Relaxed structures from a DFT study of Pt on Ti's site in TiO2 (P42/mnm)

They can include metastable forms and reference structures, such as a clean host or a free molecule. Learned potentials proposed many of the starting structures, and made any amorphous part.

A periodic cell (O96PtTi47, charge -2), relaxed in HSE06:
144
Lattice="0 9.1924 8.8595 9.1924 0 -8.8595 0 9.1924 -8.8595" pbc="T T T"
O 7.787 7.784 -14.749
O 8.306 5.49 -13.289
O 5.492 8.304 -13.29
O 8.297 10.089 -13.269
Ti 6.895 11.437 -13.274
Ti 9.177 4.575 -11.809
O 7.792 7.789 -11.804
Ti 9.189 9.135 -11.838
Ti 4.572 9.185 -11.811
O 6.007 10.599 -11.813
O 7.789 12.381 -11.812
Ti 6.844 6.845 -10.354
Ti 6.952 11.508 -10.353
O 5.499 12.896 -10.352
O 8.302 5.486 -10.332
O 5.488 8.3 -10.331
O 3.724 10.093 -10.34
O 8.295 10.092 -10.327
O 8.301 14.67 -10.342
O 7.795 3.179 -8.858
O 6.008 6.006 -8.859
O 3.182 7.792 -8.859
O 7.794 7.794 -8.858
Ti 9.107 9.14 -8.858
Pt 0.003 9.193 -8.86
Ti 4.655 9.231 -8.858
O 5.999 10.601 -8.856
O 1.511 10.701 -8.859
O 3.247 12.439 -8.858
O 7.789 12.391 -8.86
O 7.691 16.881 -8.859
Ti 6.898 2.287 -7.397
O 5.49 3.699 -7.385
O 3.702 5.487 -7.386
O 8.3 5.486 -7.386
Ti 6.854 6.846 -7.364
Ti 2.3 6.871 -7.401
O 5.487 8.299 -7.386
O 3.721 10.091 -7.378
O 8.297 10.087 -7.387
Ti 2.323 11.507 -7.423
Ti 6.855 11.525 -7.366
O 5.498 12.893 -7.366
O 8.299 14.668 -7.378
Ti 6.887 16.07 -7.422
O 8.271 0.924 -7.305
O 0.929 8.265 -7.307
O 5.993 1.404 -5.898
O 3.196 3.192 -5.915
O 7.79 3.2 -5.902
Ti 9.154 4.542 -5.907
Ti 4.594 4.56 -5.903
O 1.409 5.989 -5.9
O 6.002 5.999 -5.921
O 3.204 7.786 -5.902
O 7.789 7.79 -5.914
Ti 4.54 9.144 -5.908
Ti 0.031 9.197 -5.934
Ti 9.135 9.209 -5.884
O 1.414 10.603 -5.893
O 6.006 10.607 -5.905
O 3.214 12.407 -5.862
O 7.788 12.388 -5.906
Ti 4.576 13.839 -5.907
Ti 9.179 13.782 -5.905
O 5.984 15.177 -5.864
Ti 2.312 11.505 -4.471
Ti 6.91 16.102 -4.472
O 3.705 0.889 -4.428
Ti 2.318 2.321 -4.388
O 5.497 3.699 -4.447
O 3.7 5.494 -4.449
O 8.307 5.49 -4.429
Ti 2.302 6.827 -4.421
Ti 6.915 6.919 -4.387
O 0.898 8.295 -4.41
O 5.492 8.305 -4.43
O 3.703 10.08 -4.429
O 8.297 10.092 -4.449
Ti 6.838 11.495 -4.441
O 0.89 12.895 -4.431
O 5.496 12.892 -4.411
O 3.702 14.687 -4.413
O 3.217 3.213 -2.997
O 1.411 6.002 -2.955
O 5.987 5.984 -2.996
O 3.194 7.785 -2.953
O 7.787 7.787 -2.969
Ti 4.627 9.216 -2.956
O 5.992 10.6 -2.962
O 7.789 12.397 -2.955
Ti 0.024 13.83 -2.956
Ti 4.56 13.765 -2.954
O 1.407 15.185 -2.963
O 3.205 16.982 -2.956
Ti 4.642 4.59 -2.945
O 1.407 10.598 -2.941
O 3.195 12.387 -2.945
O 6.002 15.194 -2.938
O 8.271 10.122 -1.553
O 0.93 17.463 -1.555
O 0.903 3.722 -1.48
O 3.705 5.498 -1.493
Ti 2.331 6.937 -1.498
O 0.9 8.295 -1.473
O 5.48 8.299 -1.481
O 3.706 10.084 -1.474
Ti 2.247 11.44 -1.494
Ti 6.921 11.532 -1.459
O 0.893 12.897 -1.473
O 5.491 12.894 -1.473
O 3.702 14.682 -1.473
Ti 2.337 16.119 -1.463
Ti 2.318 2.318 -1.435
Ti 6.882 6.882 -1.436
Ti 4.581 4.618 -0.004
Ti 0.05 4.654 0.003
O 1.408 6 0.002
O 5.954 5.954 0
O 3.198 7.789 -0.002
Ti 4.596 9.2 -0.001
O 1.412 10.603 0
O 6.011 10.59 0.001
O 3.199 12.389 0.001
Ti 4.526 13.716 0.002
Ti 0.01 13.778 -0.002
O 1.4 15.201 0
O 0.901 3.72 1.482
O 3.704 5.497 1.493
Ti 2.258 6.943 1.491
O 0.9 8.294 1.468
O 5.478 8.297 1.481
O 3.705 10.083 1.473
Ti 2.258 11.443 1.498
O 0.891 12.895 1.473
O 1.406 10.598 2.94
O 1.41 6.011 2.954
O 3.191 7.792 2.953
Ti 4.605 9.184 2.954
Ti 2.245 6.904 4.412
O 0.9 8.297 4.41
O 0.89 12.895 4.431
Ti 0.02 9.219 5.938
O 1.414 10.606 5.893

A periodic cell (O96PtTi47, charge -1, net moment 1 μB), relaxed in HSE06:
144
Lattice="0 9.1924 8.8595 9.1924 0 -8.8595 0 9.1924 -8.8595" pbc="T T T"
O 7.779 7.78 -14.757
Ti 9.169 9.19 -14.777
O 8.3 5.489 -13.29
O 5.487 8.301 -13.289
O 8.295 10.084 -13.273
O 7.789 7.787 -11.806
Ti 9.133 9.135 -11.825
Ti 4.608 9.181 -11.808
O 6.004 10.598 -11.813
O 7.785 12.381 -11.812
Ti 6.965 11.496 -10.353
O 8.3 5.488 -10.331
Ti 6.844 6.848 -10.34
O 5.486 8.3 -10.333
O 3.717 10.093 -10.338
O 8.297 10.089 -10.332
O 5.494 12.897 -10.344
O 8.3 14.677 -10.34
O 7.792 3.184 -8.859
O 6 6.003 -8.862
O 3.18 7.796 -8.859
O 7.789 7.79 -8.854
Ti 4.614 9.24 -8.855
O 6 10.598 -8.854
O 7.791 12.389 -8.863
Ti 4.633 13.756 -8.86
Ti 9.157 13.785 -8.861
Ti 6.843 2.273 -7.396
O 5.489 3.706 -7.386
O 3.704 5.492 -7.384
O 8.301 5.49 -7.386
Ti 2.263 6.858 -7.396
Ti 6.919 6.941 -7.38
O 5.489 8.302 -7.384
O 3.712 10.089 -7.379
O 8.298 10.09 -7.385
Ti 6.894 11.433 -7.365
Ti 2.302 11.516 -7.4
O 5.492 12.895 -7.374
O 8.296 14.672 -7.38
Ti 6.884 16.092 -7.399
O 8.271 0.919 -7.312
O 0.916 8.273 -7.311
O 5.993 1.409 -5.901
O 3.191 3.191 -5.913
O 7.785 3.2 -5.899
Ti 9.14 4.529 -5.903
Ti 4.641 4.669 -5.902
O 1.407 5.994 -5.9
O 6 6.002 -5.913
O 3.199 7.787 -5.898
O 7.786 7.786 -5.912
Ti 4.545 9.138 -5.903
O 1.411 10.605 -5.898
O 6.008 10.605 -5.906
O 3.203 12.395 -5.882
O 7.791 12.386 -5.906
Ti 4.578 13.78 -5.911
Ti 9.187 13.767 -5.906
O 5.99 15.181 -5.882
Ti 6.889 16.039 -4.451
O 3.706 0.895 -4.429
Ti 2.362 2.319 -4.411
Ti 6.864 2.292 -4.417
O 0.894 3.707 -4.429
O 5.494 3.704 -4.439
O 3.705 5.495 -4.439
O 8.306 5.494 -4.43
Ti 2.279 6.895 -4.417
Ti 6.947 6.922 -4.412
O 0.894 8.294 -4.413
O 5.494 8.308 -4.43
O 3.7 10.082 -4.43
O 8.304 10.092 -4.445
Ti 2.286 11.455 -4.449
Ti 6.872 11.511 -4.438
O 0.887 12.893 -4.429
O 5.492 12.893 -4.42
O 3.7 14.683 -4.42
O 3.207 3.205 -2.977
Ti 0.031 4.592 -2.951
O 1.406 6.002 -2.954
O 5.993 5.992 -2.976
O 3.189 7.783 -2.952
O 7.783 7.784 -2.961
Ti 4.66 9.233 -2.955
O 5.994 10.602 -2.962
O 7.787 12.395 -2.956
Ti 0.048 13.826 -2.954
Ti 4.523 13.751 -2.958
O 1.407 15.188 -2.963
O 3.201 16.982 -2.957
Ti 4.625 4.621 -2.95
O 1.41 10.602 -2.947
O 3.193 12.388 -2.948
O 6.003 15.196 -2.946
Ti 2.301 2.309 -1.46
O 0.9 3.717 -1.481
O 3.705 5.496 -1.486
Ti 2.365 6.913 -1.49
Ti 6.874 6.893 -1.46
O 0.896 8.297 -1.469
O 5.485 8.301 -1.483
O 3.705 10.087 -1.473
O 8.276 10.117 -1.546
Ti 2.243 11.451 -1.482
Ti 6.928 11.554 -1.46
O 0.893 12.899 -1.476
O 5.489 12.898 -1.472
O 3.702 14.683 -1.474
Ti 2.337 16.131 -1.457
O 0.921 17.471 -1.548
Pt 0.002 0.001 0
O 1.476 1.479 0
O 3.221 3.222 0.003
Ti 0.011 4.649 0.006
O 1.408 5.997 0.005
O 5.974 5.975 -0.002
O 7.717 7.72 0.001
O 3.199 7.789 -0.004
Ti 0.027 9.147 -0.001
Ti 4.56 9.202 -0.001
O 1.406 10.6 -0.003
O 6.01 10.595 0.001
O 3.194 12.389 0.004
Ti 4.587 13.772 0
O 1.399 15.206 0.001
O 0.895 3.712 1.483
O 3.701 5.492 1.487
Ti 2.287 6.847 1.494
O 0.898 8.299 1.47
O 5.479 8.297 1.482
O 3.706 10.088 1.472
Ti 2.326 11.532 1.483
O 0.895 12.9 1.475
O 1.407 10.599 2.945
O 1.413 6.008 2.953
O 3.194 7.79 2.953
Ti 4.588 9.156 2.956
Ti 0.05 9.257 2.966
Ti 2.27 6.901 4.423
O 0.9 8.301 4.414
Ti 0.015 9.235 5.918
O 1.416 10.609 5.9

A periodic cell (O96PtTi47), relaxed in HSE06:
144
Lattice="0 9.1924 8.8595 9.1924 0 -8.8595 0 9.1924 -8.8595" pbc="T T T"
O 7.785 7.785 -14.754
Ti 9.135 9.149 -14.733
O 8.298 5.49 -13.289
O 5.487 8.3 -13.289
O 8.301 10.084 -13.277
Ti 9.161 4.525 -11.815
O 7.786 7.784 -11.808
Ti 4.554 9.116 -11.815
O 6.006 10.604 -11.809
O 7.789 12.385 -11.812
Ti 9.191 13.735 -11.811
O 8.297 5.487 -10.333
Ti 6.924 6.954 -10.342
O 5.487 8.297 -10.337
O 3.705 10.085 -10.337
O 8.299 10.086 -10.333
Ti 6.864 11.434 -10.35
O 5.489 12.899 -10.332
O 8.3 14.679 -10.336
O 7.788 3.184 -8.86
Ti 4.603 4.589 -8.857
Ti 9.18 4.652 -8.863
O 5.997 6.001 -8.856
O 3.182 7.79 -8.86
O 7.786 7.788 -8.862
Ti 4.582 9.249 -8.865
O 5.998 10.595 -8.864
O 7.79 12.387 -8.853
Ti 4.619 13.769 -8.857
Ti 9.135 13.806 -8.856
O 6.007 15.201 -8.853
Ti 6.942 2.346 -7.399
O 5.487 3.706 -7.382
O 3.705 5.488 -7.38
O 8.298 5.487 -7.387
Ti 6.84 6.859 -7.394
Ti 2.341 6.951 -7.399
O 5.488 8.297 -7.382
O 3.705 10.084 -7.382
O 8.298 10.085 -7.385
Ti 2.239 11.445 -7.351
Ti 6.951 11.522 -7.37
O 5.486 12.896 -7.386
O 8.3 14.679 -7.38
Ti 6.825 16.053 -7.383
O 8.288 0.914 -7.331
O 0.914 8.289 -7.33
O 5.999 1.406 -5.897
O 3.193 3.193 -5.904
O 7.785 3.197 -5.901
Ti 4.547 4.572 -5.914
O 1.406 5.999 -5.896
O 6.003 6.001 -5.907
O 3.196 7.785 -5.9
O 7.789 7.785 -5.907
Ti 4.648 9.193 -5.91
Ti 9.146 9.162 -5.911
O 1.411 10.601 -5.902
O 6 10.596 -5.906
O 3.194 12.383 -5.903
O 7.781 12.379 -5.909
Ti 4.545 13.751 -5.907
O 6.003 15.194 -5.904
O 3.702 0.894 -4.429
Ti 2.333 2.272 -4.423
Ti 6.869 2.322 -4.425
O 0.892 3.704 -4.429
O 5.49 3.703 -4.427
O 3.705 5.49 -4.427
O 8.299 5.49 -4.429
Ti 6.938 6.849 -4.446
Ti 2.304 6.906 -4.423
O 0.894 8.3 -4.418
O 5.489 8.301 -4.429
O 3.702 10.086 -4.43
O 8.3 10.083 -4.441
Ti 2.342 11.445 -4.408
Ti 6.867 11.516 -4.435
O 0.891 12.895 -4.43
O 5.489 12.895 -4.431
O 3.702 14.679 -4.431
Ti 6.919 16.05 -4.432
O 3.191 3.189 -2.954
O 6.001 5.998 -2.956
O 3.193 7.787 -2.952
O 7.783 7.781 -2.956
Ti 4.606 9.145 -2.951
O 1.406 10.596 -2.951
O 5.995 10.6 -2.958
O 3.191 12.381 -2.951
O 7.786 12.386 -2.962
O 1.407 15.188 -2.959
O 5.999 15.192 -2.954
O 3.193 16.978 -2.962
Ti 4.633 4.645 -2.949
O 1.411 6.005 -2.95
Ti 0.03 9.236 -2.946
Ti 4.618 13.838 -2.941
Ti 2.336 2.366 -1.47
O 0.893 3.705 -1.482
O 3.706 5.49 -1.476
Ti 2.268 6.84 -1.49
Ti 6.938 6.955 -1.504
O 0.894 8.3 -1.47
O 5.488 8.3 -1.481
O 3.704 10.087 -1.471
O 8.278 10.097 -1.527
Ti 6.846 11.445 -1.462
Ti 2.332 11.545 -1.46
O 0.895 12.896 -1.476
O 5.486 12.898 -1.476
O 3.704 14.68 -1.479
Ti 2.242 16.044 -1.462
O 0.903 17.471 -1.528
Pt 0 0 0.001
O 1.403 1.404 0.001
O 3.184 3.186 -0.006
O 1.403 5.997 -0.005
O 3.195 7.789 0.006
O 7.788 7.79 0.001
Ti 0.023 9.171 0.001
Ti 4.541 9.209 0.003
O 1.404 10.599 0.004
O 6.008 10.596 0.001
O 3.192 12.388 -0.002
O 1.402 15.202 0.001
O 0.892 3.704 1.482
O 3.703 5.487 1.477
Ti 2.353 6.927 1.49
O 0.893 8.298 1.472
O 5.487 8.3 1.483
O 3.705 10.088 1.475
Ti 2.235 11.463 1.488
O 0.895 12.898 1.479
Ti 0.046 4.586 2.949
O 1.405 5.999 2.953
O 3.187 7.781 2.951
Ti 4.664 9.225 2.954
O 1.408 10.599 2.95
Ti 0.073 13.831 2.954
Ti 2.283 6.888 4.422
O 0.892 8.297 4.419
Ti 0.042 9.251 5.876
O 1.407 10.599 5.896

A periodic cell (O96PtTi47, charge +2, net moment 2 μB), relaxed in HSE06:
144
Lattice="0 9.1924 8.8595 9.1924 0 -8.8595 0 9.1924 -8.8595" pbc="T T T"
O 7.794 7.815 -14.79
O 8.298 5.487 -13.285
O 8.31 10.073 -13.28
Ti 6.968 11.487 -13.303
O 7.785 7.789 -11.81
Ti 4.648 9.263 -11.814
O 6.007 10.595 -11.821
O 7.784 12.372 -11.819
Ti 9.116 9.153 -11.741
O 8.29 5.486 -10.341
Ti 6.905 6.834 -10.316
O 5.485 8.297 -10.336
O 3.712 10.091 -10.346
O 8.299 10.082 -10.327
Ti 6.918 11.544 -10.337
O 5.493 12.895 -10.336
O 8.296 14.677 -10.345
Pt 9.178 0.018 -8.86
O 7.776 3.191 -8.86
Ti 4.509 4.712 -8.86
O 5.986 6 -8.86
O 3.178 7.794 -8.864
O 7.784 7.778 -8.86
Ti 4.634 9.131 -8.862
O 1.409 10.564 -8.863
O 6.002 10.597 -8.857
O 3.174 12.361 -8.86
O 7.785 12.38 -8.865
O 7.82 16.978 -8.857
O 8.301 0.894 -7.41
Ti 6.737 2.389 -7.393
O 5.46 3.728 -7.384
O 3.687 5.504 -7.375
O 8.293 5.489 -7.378
Ti 2.227 6.845 -7.386
Ti 6.951 6.931 -7.397
O 0.884 8.308 -7.367
O 5.485 8.295 -7.385
O 3.706 10.086 -7.374
O 8.301 10.084 -7.393
Ti 6.817 11.442 -7.378
Ti 2.354 11.519 -7.383
O 5.489 12.892 -7.385
O 8.29 14.672 -7.375
Ti 6.926 16.09 -7.334
O 6.016 1.399 -5.926
O 3.181 3.195 -5.901
O 7.789 3.174 -5.923
Ti 4.65 4.648 -5.865
Ti 9.151 4.638 -5.905
O 1.399 6.013 -5.903
O 5.989 6.004 -5.895
O 3.18 7.791 -5.895
O 7.787 7.793 -5.912
Ti 4.527 9.2 -5.909
O 1.377 10.589 -5.913
O 6.006 10.596 -5.903
O 3.192 12.377 -5.909
O 7.788 12.376 -5.894
Ti 4.617 13.729 -5.925
Ti 9.119 13.787 -5.904
O 6.009 15.193 -5.906
Ti 0.083 9.117 -5.766
O 0.894 3.699 -4.425
O 5.49 3.706 -4.435
O 3.708 5.483 -4.419
O 8.304 5.492 -4.437
Ti 2.368 6.86 -4.428
Ti 6.851 6.955 -4.438
O 0.903 8.283 -4.393
O 5.495 8.301 -4.426
O 3.7 10.083 -4.425
O 8.31 10.073 -4.439
Ti 2.197 11.49 -4.424
Ti 6.955 11.472 -4.413
O 0.891 12.889 -4.432
O 5.484 12.893 -4.425
O 3.708 14.676 -4.44
Ti 2.389 16.077 -4.437
Ti 6.808 16.089 -4.401
O 5.491 17.489 -4.432
O 3.196 3.183 -2.954
O 6.013 6.003 -2.955
Ti 4.609 9.245 -2.951
O 3.186 12.392 -2.958
Ti 4.545 13.738 -2.997
O 1.399 15.203 -2.959
O 5.992 15.197 -2.96
O 3.176 16.982 -2.958
Ti 4.611 4.531 -2.938
Ti 0.029 4.647 -2.95
O 1.411 5.994 -2.947
O 3.196 7.777 -2.948
O 7.793 7.811 -2.939
O 1.402 10.601 -2.949
O 6.014 10.593 -2.934
O 7.788 12.363 -2.938
Ti 0.047 13.864 -2.95
Ti 2.351 2.275 -1.495
O 0.892 3.701 -1.474
O 3.712 5.482 -1.476
Ti 6.913 6.85 -1.519
Ti 2.332 6.908 -1.48
O 0.891 8.297 -1.471
O 5.493 8.3 -1.472
O 3.702 10.093 -1.483
O 8.3 10.085 -1.45
Ti 2.311 11.448 -1.485
Ti 6.786 11.634 -1.464
O 0.895 12.9 -1.475
O 5.462 12.923 -1.475
O 3.687 14.697 -1.484
Ti 2.325 16.135 -1.468
O 0.884 17.501 -1.492
Ti 0.049 4.532 0.003
Ti 4.621 4.689 -0.001
O 1.408 5.997 0.002
O 6.01 6.007 -0.005
O 3.193 7.783 -0.006
Ti 4.63 9.117 0.001
Ti 0.059 9.221 -0.005
O 1.406 10.594 -0.004
O 6 10.607 -0.001
O 3.191 12.398 0
Ti 0.018 13.718 0.001
O 1.395 15.208 0.002
O 0.891 3.696 1.47
O 3.712 5.482 1.473
Ti 2.267 6.843 1.479
O 0.894 8.301 1.47
O 5.491 8.295 1.468
O 3.705 10.093 1.48
Ti 2.362 11.538 1.474
O 0.894 12.897 1.473
O 1.412 5.993 2.943
O 3.196 7.779 2.949
Ti 0.006 9.235 2.875
Ti 4.554 9.227 2.95
O 1.398 10.598 2.953
O 0.907 8.285 4.393
O 3.704 10.087 4.423
Ti 2.242 11.522 4.398
Ti 0.091 9.124 5.764
O 1.378 10.587 5.92

A periodic cell (O96PtTi47, charge +1, net moment 1 μB), relaxed in HSE06:
144
Lattice="0 9.1924 8.8595 9.1924 0 -8.8595 0 9.1924 -8.8595" pbc="T T T"
O 7.786 7.781 -14.763
O 5.492 8.299 -13.288
O 8.295 10.086 -13.283
Ti 6.931 11.53 -13.282
O 7.785 7.786 -11.808
Ti 9.127 9.131 -11.814
Ti 4.637 9.237 -11.812
O 5.998 10.598 -11.81
O 7.777 12.378 -11.811
O 8.291 5.484 -10.338
Ti 6.89 6.823 -10.334
O 5.485 8.296 -10.332
O 3.705 10.086 -10.343
O 8.299 10.082 -10.335
Ti 6.889 11.544 -10.345
O 5.487 12.9 -10.335
O 8.3 14.683 -10.339
O 7.783 3.188 -8.861
O 5.996 5.999 -8.857
O 3.182 7.792 -8.858
O 7.786 7.783 -8.857
Ti 4.627 9.133 -8.854
O 1.405 10.577 -8.851
O 5.999 10.595 -8.853
O 3.173 12.362 -8.859
O 7.785 12.383 -8.861
Ti 9.186 13.717 -8.862
Ti 4.536 4.653 -8.834
O 7.811 16.985 -8.846
Ti 6.868 2.244 -7.404
O 5.477 3.716 -7.378
O 3.696 5.494 -7.376
O 8.295 5.49 -7.378
Ti 2.231 6.839 -7.391
Ti 6.943 6.92 -7.406
O 0.885 8.303 -7.37
O 5.485 8.294 -7.383
O 3.708 10.087 -7.373
O 8.299 10.084 -7.393
Ti 6.828 11.438 -7.377
Ti 2.352 11.538 -7.394
O 5.493 12.892 -7.386
O 8.293 14.675 -7.375
O 8.28 0.91 -7.339
Ti 6.942 16.129 -7.344
O 5.992 1.41 -5.904
O 3.183 3.19 -5.899
O 7.782 3.198 -5.895
Ti 4.664 4.58 -5.91
Ti 9.133 4.614 -5.902
O 1.4 6.011 -5.904
O 5.996 6.002 -5.892
O 3.182 7.794 -5.897
O 7.787 7.792 -5.91
Ti 0.042 9.225 -5.852
Ti 4.533 9.207 -5.907
O 1.405 10.591 -5.891
O 6.006 10.595 -5.904
O 3.194 12.385 -5.906
O 7.789 12.377 -5.896
Ti 4.645 13.733 -5.913
Ti 9.121 13.788 -5.907
O 6 15.192 -5.903
Ti 6.839 6.929 -4.454
Ti 2.393 16.086 -4.453
O 0.894 3.701 -4.425
O 5.486 3.706 -4.425
O 3.7 5.49 -4.418
O 8.308 5.499 -4.429
Ti 2.352 6.886 -4.443
O 0.884 8.304 -4.42
O 5.491 8.299 -4.425
O 3.71 10.09 -4.422
O 8.307 10.075 -4.44
Ti 2.23 11.503 -4.425
Ti 6.971 11.458 -4.41
O 0.894 12.894 -4.428
O 5.485 12.895 -4.424
O 3.71 14.677 -4.434
O 8.294 14.672 -4.423
Ti 6.824 16.089 -4.429
O 3.192 3.185 -2.95
Ti 0.038 4.643 -2.953
Ti 4.546 4.568 -2.953
O 6.012 6.006 -2.952
Ti 4.536 13.758 -2.98
Ti 0.065 13.871 -2.952
O 1.41 15.192 -2.956
O 5.994 15.193 -2.95
O 3.194 16.975 -2.959
O 1.402 6 -2.946
O 3.188 7.786 -2.948
O 7.789 7.811 -2.938
Ti 4.619 9.238 -2.948
O 1.409 10.604 -2.95
O 6.017 10.589 -2.935
O 3.191 12.393 -2.948
O 7.793 12.362 -2.938
Ti 2.34 2.26 -1.492
O 0.892 3.703 -1.472
O 3.705 5.49 -1.475
Ti 2.309 6.926 -1.485
Ti 6.91 6.856 -1.529
O 0.891 8.299 -1.478
O 5.491 8.299 -1.47
O 3.704 10.09 -1.478
O 8.311 10.076 -1.452
Ti 2.29 11.437 -1.489
Ti 6.801 11.624 -1.464
O 0.893 12.897 -1.471
O 5.474 12.912 -1.474
O 3.698 14.688 -1.474
Ti 2.327 16.126 -1.466
O 0.907 17.485 -1.525
Ti 0.044 4.542 -0.001
Ti 4.643 4.692 -0.006
O 1.404 5.997 0
O 6.009 6.009 -0.003
O 3.194 7.785 -0.007
Ti 4.602 9.115 0.002
Ti 0.007 9.22 -0.047
Pt 9.186 9.206 -0.012
O 1.405 10.596 -0.002
O 6.006 10.602 -0.002
O 3.193 12.392 0.006
O 1.4 15.205 0.004
O 0.891 3.703 1.478
O 3.71 5.483 1.469
Ti 2.272 6.825 1.485
O 0.893 8.299 1.468
O 5.49 8.301 1.476
O 3.701 10.088 1.479
Ti 2.338 11.531 1.465
O 0.893 12.895 1.475
O 1.416 5.996 2.948
Ti 0.014 9.197 2.856
O 3.197 7.778 2.951
Ti 4.574 9.25 2.952
O 1.399 10.596 2.955
O 0.909 8.283 4.399
O 3.697 10.082 4.432
Ti 2.239 11.505 4.398
Ti 0.074 9.113 5.779
O 1.379 10.595 5.917

A periodic cell (O96PtTi47), relaxed in HSE06:
144
Lattice="0 9.1924 8.8595 9.1924 0 -8.8595 0 9.1924 -8.8595" pbc="T T T"
O 7.782 7.781 -14.767
O 8.299 10.083 -13.281
Ti 6.912 11.506 -13.283
O 7.787 7.786 -11.814
Ti 9.145 9.147 -11.813
Ti 4.615 9.24 -11.809
O 5.999 10.594 -11.815
O 7.78 12.376 -11.814
O 8.298 5.486 -10.341
Ti 6.881 6.831 -10.329
O 5.488 8.296 -10.336
O 3.705 10.081 -10.345
O 8.299 10.082 -10.334
Ti 6.907 11.542 -10.346
O 5.488 12.893 -10.339
O 8.301 14.678 -10.345
O 7.792 3.18 -8.863
Ti 4.601 4.609 -8.869
O 6.003 5.995 -8.866
O 3.187 7.786 -8.863
O 7.789 7.782 -8.861
Ti 4.642 9.16 -8.858
Ti 9.182 9.226 -8.866
O 1.406 10.593 -8.863
O 5.998 10.593 -8.859
O 3.186 12.372 -8.858
O 7.789 12.385 -8.869
Ti 6.852 2.235 -7.397
O 5.489 3.702 -7.383
O 3.707 5.484 -7.386
O 8.299 5.484 -7.385
Ti 2.254 6.835 -7.397
Ti 6.953 6.934 -7.383
O 5.489 8.294 -7.39
O 3.706 10.082 -7.38
O 8.301 10.084 -7.392
Ti 6.84 11.446 -7.369
Ti 2.366 11.531 -7.396
O 5.49 12.895 -7.386
O 8.301 14.678 -7.382
Ti 6.95 16.136 -7.357
O 8.281 0.902 -7.334
O 0.907 8.276 -7.334
O 5.995 1.404 -5.905
O 3.19 3.189 -5.912
O 7.787 3.192 -5.899
Ti 4.646 4.612 -5.923
Ti 9.126 4.579 -5.905
O 1.408 5.992 -5.906
O 6 5.997 -5.907
O 3.195 7.783 -5.9
O 7.786 7.784 -5.915
Ti 0.057 9.222 -5.881
Ti 4.531 9.18 -5.903
O 1.407 10.597 -5.897
O 6.005 10.598 -5.914
O 3.192 12.382 -5.909
O 7.788 12.382 -5.91
Ti 4.642 13.802 -5.916
Ti 9.151 13.814 -5.908
O 6 15.192 -5.906
O 5.489 3.701 -4.431
O 3.704 5.487 -4.43
O 8.302 5.487 -4.434
Ti 2.34 6.892 -4.425
Ti 6.85 6.909 -4.432
O 0.892 8.297 -4.422
O 5.492 8.296 -4.432
O 3.706 10.082 -4.434
O 8.301 10.084 -4.443
Ti 2.257 11.513 -4.44
Ti 6.933 11.508 -4.436
O 0.896 12.893 -4.432
O 5.491 12.895 -4.436
O 3.706 14.68 -4.434
O 8.302 14.679 -4.435
Ti 2.354 16.08 -4.435
Ti 6.837 16.112 -4.42
O 5.491 17.488 -4.433
O 3.192 3.191 -2.959
Ti 4.544 4.546 -2.959
Ti 0.024 4.643 -2.953
O 1.404 5.997 -2.955
O 6.004 6.001 -2.959
O 3.186 7.778 -2.954
O 7.787 7.782 -2.966
Ti 9.149 9.132 -2.99
Ti 4.654 9.263 -2.954
O 1.409 10.599 -2.954
O 6 10.596 -2.964
O 3.195 12.383 -2.957
O 7.786 12.385 -2.963
Ti 4.567 13.734 -2.951
Ti 0.053 13.859 -2.953
O 1.408 15.189 -2.964
O 6.003 15.193 -2.956
O 3.197 16.973 -2.963
Ti 2.269 2.231 -1.507
O 0.892 3.702 -1.481
O 3.704 5.483 -1.477
Ti 6.869 6.826 -1.484
Ti 2.309 6.947 -1.487
O 0.894 8.296 -1.478
O 5.488 8.297 -1.482
O 3.706 10.085 -1.482
O 8.291 10.103 -1.532
Ti 2.283 11.427 -1.493
Ti 6.943 11.522 -1.46
O 0.896 12.896 -1.478
O 5.49 12.895 -1.482
O 3.708 14.677 -1.48
Ti 2.338 16.126 -1.461
O 0.915 17.478 -1.531
Ti 0.049 4.564 0.006
Ti 4.588 4.631 -0.008
O 1.404 5.995 0
O 6.009 6.004 -0.011
O 3.195 7.787 -0.01
O 7.792 7.787 -0.003
Ti 4.6 9.124 -0.002
O 1.407 10.594 -0.008
O 6.013 10.592 -0.004
O 3.196 12.382 -0.001
Ti 0.002 13.723 -0.005
O 1.406 15.199 -0.004
O 0.894 3.703 1.474
O 3.707 5.486 1.469
Ti 2.243 6.851 1.492
O 0.895 8.297 1.471
O 5.488 8.297 1.472
O 3.706 10.084 1.473
Ti 2.348 11.54 1.458
O 0.896 12.894 1.467
O 1.41 6 2.946
O 3.193 7.784 2.949
Ti 0.047 9.207 2.941
Ti 4.554 9.215 2.949
O 1.404 10.596 2.949
O 0.894 8.299 4.414
O 3.704 10.082 4.426
Ti 2.248 11.516 4.405
O 0.895 12.892 4.427
O 1.411 10.6 5.898
Pt 0.002 9.191 8.856
